At the r²SCAN level, Ru3Au5 [Pmn21] shows a net moment of 0.00 μB per atom.
At the r²SCAN level, NbMoN2 [P-6m2] shows a net moment of 0.00 μB per atom.
At the r²SCAN+rVV10 level, PdBa₃Se₄ [Pmmm] shows a net moment of 0.00 μB per atom.
At the r²SCAN level, Ba2Sr2MnFeTa2O12 [P-4m2] shows a net moment of 0.00 μB per atom.
At the r²SCAN level, HfSc₂N [C2/m] (remark: the magnetic order is undecided) shows a net moment of 0.11 μB per atom.
According to r²SCAN, ZrAl₂SrO₆ [C2/c] has a net moment of 0.00 μB per atom.
At the r²SCAN+U level, TiRhCuAgO₄ [Cm] shows a net moment of 0.01 μB per atom.
According to r²SCAN+U, Fe₂CuO₂F₄ [P4₂/mnm] has a net moment of 0.00 μB per atom.
According to r²SCAN+rVV10, Mg₃Ca₆SiSb₂N₂ [P-3m1] has a net moment of 0.00 μB per atom.
According to r²SCAN+U, Fe₂O₃ [C2/m] has a net moment of 0.00 μB per atom. In experiments on Fe2O3 (γ (spinel structure), Fd-3m), the saturation moment per atom is 0.472 μB (1.3 to 4.2 K, ballistic magnetisation).
At the r²SCAN level, IrNi₆ [I4/mmm] shows a net moment of 0.72 μB per atom.
According to r²SCAN, MnTi₄ [P2₁3] has a net moment of 0.02 μB per atom.
At the r²SCAN level, LaAlO3 [P-1] shows a net moment of 0.00 μB per atom.
At the r²SCAN level, Ni₂Mn₃Si [Fd-3m] (remark: the magnetic order is undecided) shows a net moment of 0.70 μB per atom.
According to r²SCAN+U, MnTeO₃ [Pnma] has a net moment of 0.00 μB per atom.
According to r²SCAN, CoSr₂O₄ [P2₁/c] has a net moment of 0.00 μB per atom.
According to HSE06, Th₅AsP₃ [Cm] has a net moment of 0.00 μB per atom.
At the r²SCAN level, GaFe₂Y₂Ge₃ [Amm2] shows a net moment of 0.66 μB per atom.
At the r²SCAN+rVV10 level, CuSb [P6₃/mmc] shows a net moment of 0.00 μB per atom.
At the r²SCAN+rVV10 level, ZnNiAs [F-43m] shows a net moment of 0.00 μB per atom.
According to r²SCAN, ZrInMgN₃ [P2₁] has a net moment of 0.00 μB per atom.
According to r²SCAN+U, MnSrGeO₅ [P2₁2₁2₁] has a net moment of 0.38 μB per atom.
At the r²SCAN level, NiMnY₂ [Pmc2₁] shows a net moment of 0.00 μB per atom.
At the r²SCAN level, W₄Na₂O₁₃ [C2/m] shows a net moment of 0.00 μB per atom.
At the r²SCAN level, CuLa₂SrO₅ [P4/mmm] shows a net moment of 0.00 μB per atom.
According to r²SCAN+rVV10, IrScSbTe₅ [R3m] has a net moment of 0.00 μB per atom.
According to r²SCAN+rVV10, SnVAs₂ [C2/m] has a net moment of 0.00 μB per atom.
At the r²SCAN level, AgSnF5·H2O [Pc] shows a net moment of 0.00 μB per atom.
According to r²SCAN, Au₅Pt₄P [Cmmm] has a net moment of 0.00 μB per atom.
According to r²SCAN+rVV10, SrSb₂ [P2₁/m] has a net moment of 0.00 μB per atom.
At the r²SCAN level, InGdO₂ [P3m1] (remark: the magnetic order is undecided) shows a net moment of 0.00 μB per atom.
At the r²SCAN+rVV10 level, Bi₂PN [P2] shows a net moment of 0.00 μB per atom.